We ran mBEEF on PdNi3Ge2 [P4mm] (remark: doubtful: it includes the strain energy of another functional's geometry) and found that its heat of formation is -0.41 eV atom⁻¹.

When K$_{2}$ScSbTe$_{2}$S$_{2}$ [P2/m] is calculated with r2SCAN, the orientationally averaged electronic relative permittivity ε$_{r}$,∞ is 7.763 and the direction-averaged n(0) is 2.786.

We ran r2SCAN on ZrO2 [P42/nmc] (+3% shear strain between [100] and [001]) and found that its total energy per atom referenced to zero strain is 0.857 meV per atom and its shear component of the stress tensor is 0.793 GPa.

When Al$_{4}$PAs$_{3}$ [P$\bar{4}$m2] is calculated with PBE0, the computed smallest direct gap is 2.912 eV.